Simulation summary

[r2SCAN meta-GGA] Si(110) with singly terminated top-layer atoms (9.6 per nm² carrying F instead of H, any others keeping H), recoil ejection of F from the surface, F bonded to 1 surface Si atom and 0.05 Å lower than the highest atom, initial velocity along the outward normal, 1.25 nm² supercell, T = 0 K: initial length of the F–Si bond to the surface = 1.61 Å, pre-kick Bader charge of the kicked F = -0.84 e